Calculated properties

Compound & Case & Method & Remark & Solution energy (taking up bixbyite In2O3 and giving off monoclinic HfO2) [eV per In] \\
\hline
free-standing (001) slab of polar orthorhombic (Pca21) HfO2 with 6 cation layers & polar axis c, 1×2 cell, with 2 × (OH⁻ added on the positive face and H⁺ added on the negative face), doped with 2 In for Hf and 1 O vacancy per 52 Å² cell, dopants in the outermost cation layer at the polarization's positive face & one-shot HSE06 on r²SCAN+rVV10 orbitals and geometries & not checked against measurements; includes a lasting rearrangement of the host & -0.040 \\